We ran DFT-HSE06 on MgSn4As5 [#156] and found that its calculated band gap with SOC is 0.00 eV. We ran DFT-r2SCAN on Sr2MnPt3Si4 [#115] and found that its formation enthalpy is -0.9 eV/atom. We ran DFT-r2SCAN on Mg5CuGa4 [#123] and found that its g(E_F) is 0.33 per eV per atom. When La3ZnIn2 [#164] is calculated with DFT-r2SCAN, the perceptual lightness L* is 82, the a* coordinate in CIELAB color space is -4, the CIE 1976 b* coordinate is 2 and the CIELAB chroma C* is 5. When the 99Ru Mössbauer parameters of Sc4MgRu5 [#123] is calculated with DFT-r2SCAN, the average Mössbauer isomer shift (IS) referenced to ruthenium metal is -0.18 mm/s. We ran DFT-r2SCAN on Ni4RuGa5 [P4/mmm] and found that its optical dielectric constant (real part, 633 nm) is -0.74 and its Im(ε) at 633 nm is 14. We ran r2SCAN+rVV10 on rock-salt SrSe [Fm-3m] and found that its 4p-projected electron count per Se site in the occupied bands is 5.5 and its occupied Se 4p band centre relative to the VBM is -1.19 eV. When MgMnZrS4 [#74] is calculated with DFT-r2SCAN, the elastic constant C11 is 100 GPa, the elastic constant C12 is 39.0 GPa, the elastic constant C13 is 60.3 GPa, the elastic constant C22 is 133 GPa, the elastic constant C23 is 57.7 GPa and the elastic constant C33 is 86.4 GPa. When Pd3Pt12Cu [#123] is calculated with DFT-r2SCAN, the formation enthalpy is -0.1 eV/atom. We ran DFT-r2SCAN on La2PdCu6Al3 [#10] and found that its perceptual lightness L* is 76, its a* coordinate in CIELAB color space is 5, its CIE 1976 b* coordinate is 1 and its CIELAB chroma C* is 5. When LiFeSe4O10 [Pnc2] is calculated with r2SCAN+U, the modulus of rigidity (G) is 34.3 GPa, the modulus of elasticity in tension is 85.8 GPa, the Poisson's ratio ν is 0.25, the crystal density is 4.24 g/cc, the bulk modulus under hydrostatic loading is 55.8 GPa and the elastic anisotropy index Aᵁ is 0.52. When Rh2IrSn4 [#12] is calculated with DFT-r2SCAN, the absorption cross section per unit volume of a small sphere in water from 400 to 700 nm is 14 μm²/μm³ and the absorption cross section per unit volume of a small sphere in water from 700 to 1350 nm is 5.6 μm²/μm³. When Ba4RhAuZn2 [P-6m2] is calculated with r2SCAN+rVV10, the Fermi-level DOS including spin-orbit effects is 0.58 per eV per atom. When Sr2RhIr3Si4 [#115] is calculated with DFT-r2SCAN, the interband ε_2 at 3 eV is 11 and the interband ε_2 at 5 eV is 5.0. We ran DFT-r2SCAN on Mg2Ag7Zn2 [Imm2] and found that its mean Bader basin volume V_Bader of Mg is 6.1 Å^3, its mean Bader basin volume V_Bader of Ag is 21.2 Å^3 and its mean Bader basin volume V_Bader of Zn is 14.7 Å^3. We ran r2SCAN+rVV10 on Sr3Sb2O [#63] and found that its reflectance at a wavelength of 450 nm is 19 %, its reflectance at a wavelength of 550 nm is 36 %, its reflectance at a wavelength of 633 nm is 38 % and its reflectance at a wavelength of 650 nm is 38 %. When SrBi7Ti6O24 [#1] is calculated with r2SCAN shifted to the HSE06 gap, the calculated onset energy in excess of the band gap E_g is 0.48 eV, the threshold energy for direct absorption of 10 per micrometer is 4.28 eV, the direct absorption coefficient at 589 nm is 4.3 per μm and the ideal PCE at 0.5 μm absorber thickness (direct transitions only) is 16.6 %. We ran r2SCAN+rVV10 on NbIr2Te6 [#12] and found that its resistivity × MFP, worst axis is 46.2 ×10⁻¹⁶ Ω m². We ran DFT-HSE06 on Cs2NaCeF6 elpasolite and found that its calculated electronic band gap is 4.5 eV. We ran DFT-r2SCAN on VFe2Rh5 [#55] and found that its magnetisation μ_0M is 0.97 T and its spin polarization of the density of states at the Fermi level is -33 %. When CaSnSe3 [#148] is calculated with r2SCAN+rVV10, the electron band mass is 0.21 m0. When Ce3AuS6 [#36] is calculated with DFT-r2SCAN, the average partial charge on cerium by Bader partitioning is 1.96 e, the average partial charge on gold by Bader partitioning is 0.19 e and the average partial charge on sulfur by Bader partitioning is -1.01 e. When CsCl-type ScMg is calculated with DFT-r2SCAN, the reflectance at a wavelength of 450 nm is 55 %, the reflectance at a wavelength of 550 nm is 58 %, the reflectance at a wavelength of 633 nm is 55 % and the reflectance at a wavelength of 650 nm is 55 %. We ran DFT-r2SCAN on Y3Pd13B2 [#191] and found that its average partial charge on yttrium by Bader partitioning is 1.87 e, its average partial charge on palladium by Bader partitioning is -0.45 e and its average partial charge on boron by Bader partitioning is 0.14 e. We ran DFT-r2SCAN on Rh4Zn2AlSn [#123] and found that its 5s-projected electron count per Sn site in the occupied bands is 1.3, its occupied Sn 5s band center relative to the Fermi level is -8.94 eV, its 5p-projected electron count per Sn site in the occupied bands is 2.8 and its occupied Sn 5p band center relative to the Fermi level is -4.66 eV. When Ba6As2NBr3 [#12] is calculated with r2SCAN+rVV10, the mean Bader basin volume V_Bader of Ba is 29.5 Å^3, the mean Bader basin volume V_Bader of As is 44.8 Å^3, the mean Bader basin volume V_Bader of N is 23.9 Å^3 and the mean Bader basin volume V_Bader of Br is 43.1 Å^3. We ran DFT-r2SCAN on Ca3Ir2Zn [#167] and found that its optical dielectric constant (real part, 633 nm) is -2.1 and its Im(ε) at 633 nm is 12. We ran DFT-HSE06 on La4YAs5 [I4/m] and found that its calculated electronic band gap is 0.0 eV. When Ba3Al4O9 [#2] is calculated with DFT-r2SCAN, the density of states effective mass for electrons is 0.46 m0, the conduction-band effective DOS at 300 K is 7.8e+18 per cm³, the gap to the next-higher conduction band is 0.81 eV, the effective mass of a hole (m*_h) is 11 m0, the density of states effective mass of holes is 9.5 m0 and the N_v at 300 K is 7.4e+20 per cm³. When MnNiPtIn [#216] is calculated with DFT-r2SCAN, the free-carrier plasma energy without interband screening is 6.67 eV, the ħω of the lowest plasmon is 13.19 eV, the quasi-static Q_LSPR (−ε_1/ε_2) at 633 nm is 0.08, the solar absorptance of an opaque sample is 38 %, the VLT (10 nm film) is 33 % and the absorptive part ε_2 of the interband dielectric function averaged from 800 to 2500 nm is 12. We ran r2SCAN+U on SrCdMn2F8 [#65] and found that its average partial charge on strontium by Bader partitioning is 1.72 e, its average partial charge on cadmium by Bader partitioning is 1.51 e, its average partial charge on manganese by Bader partitioning is 1.66 e and its average partial charge on fluorine by Bader partitioning is -0.82 e. When Pd8In2Ga [#71] is calculated with DFT-r2SCAN, the absorption cross section per unit volume of a small sphere in water from 400 to 700 nm is 21 μm²/μm³ and the absorption cross section per unit volume of a small sphere in water from 700 to 1350 nm is 4.8 μm²/μm³.